Calculations on K3CuO2 [P42/mnm] with r2SCAN+U yield a shear modulus G of 14 GPa and a modulus of elasticity of 37 GPa.
Calculations on V₆Th₄SrO₂₄ [C2] (temperature: 300) with Boltzmann equation in the hybrid HSE06 yield an orientation-averaged phonon thermal conductivity at 300 K calculated with the HSE06 hybrid functional of 2.24 W m-1 K-1, a LTC in the most thermally resistive direction at 300 K from the phonon Boltzmann equation at the HSE06 level of 1.90 W m-1 K-1, an anisotropy factor κ_lat(max)/κ_lat(min) at T = 300 K from the BTE with the HSE06 hybrid functional of 1.48, a mean relative phonon linewidth at 300 K (HSE06) of 2.4 % and a coherence (tunnelling) conductivity normalised to total κ_L at 300 K (HSE06 + BTE) of 23.10 %.
Calculations on half-Heusler RhHfSb with r2SCAN yield a mean atomic volume of 20 A^3/atom.
With r2SCAN, for the best-conducting or the mean polarisation, we obtain for Ti₃Si₂N₆ [P3̄m1] (remark: above a zero of ε1 at 1.79 eV that is too damped to count) a lowest plasmon excitation energy (polarization-averaged or polarized along the best-conducting direction) of 12.32 eV.
With r2SCAN, we obtain for defect pyrochlore TaTlO₃ a shear modulus G of 88 GPa and a modulus of elasticity of 221 GPa.
Calculations on the (010) surface of wurtzite-derived Mg2SbN3 [Cmc21] with r2SCAN yield a γ_surf of 1.5 J/m².
Calculations on Mg3Sn2 [R-3c] with r2SCAN yield a ΔE_f of -0.1 eV/atom.
With r2SCAN, of the electrons alone, at long wavelengths, we obtain for Sr₂B₆O₁₁ [P1̄] a double refraction of 0.161 and a refractive index n of 1.566.
With HSE06 with spin-orbit coupling, we obtain for PbCNI [P3m1] a Rashba contribution to the spin texture at the valence band edge (HSE06) of 100 %.
Calculations on ScTa2CN2 [R-3m] with r2SCAN yield a ρ of 11.39 g/cm^3, an E_hull (compound itself excluded from the hull) of 63 meV per atom, a cohesion energy of 7.60 eV/atom and a density of states at the Fermi level of 0.41 per eV per atom.
Calculations on TaLuRa₂O₆ [Fm3̄m] with PBE0 yield a total (electronic + ionic) dielectric constant of 32.
Calculations on NiMg₆C₃ [Ia3̄] with r2SCAN yield a ρ of 2.56 g/cm^3, an E_hull (compound itself excluded from the hull) of 594 meV per atom, a cohesion energy of 3.22 eV/atom and a density of states at the Fermi level of 0.58 per eV per atom.
With HSE06, we obtain for Ca₄Li₂SbAsO₂ [P4/mmm] (carriers: both) a smallest HSE06 direct gap between the top two valence bands near the band edge of 0.55 eV and a larger of the average electron and hole effective masses in HSE06 of 0.24 m_0.
Calculations on the (101) face of Sn₃Ru₁₂MgSc₈ [I4/mmm] with r2SCAN yield a γ_surf of 2.0 J/m².
With r2SCAN+rVV10, we obtain for Bi₂₈Sn₁₁Sr₂₈K₄ [P4̄] a bulk modulus B of 29 GPa.
Calculations on Dy₂O₂S (dysprosium oxysulfide) [P3̄m1] (temperature: 300) with Boltzmann equation in PET-OMat, on a structure that the potential relaxed and DFT didn't yield an average κ_L at 300 K (MLIP, BTE) of 13.17 W m-1 K-1, a κ_ph at 300 K along the most thermally conductive direction, from the BTE using a machine learning potential (MLP) of 14.90 W m-1 K-1, a lattice thermal conductivity along the least conductive direction at 300 K (BTE, machine-learned potential) of 9.70 W m-1 K-1, a ratio of maximum to minimum directional lattice thermal conductivity at 300 K from the Boltzmann transport equation with a machine learning interatomic potential of 1.54, an average lattice thermal conductivity without isotope scattering at 300 K from the Boltzmann transport equation with a machine-learned interatomic potential of 13.28 W m-1 K-1 and an avg. phonon linewidth/frequency (300 K, BTE, ML potential) of 1.30 %.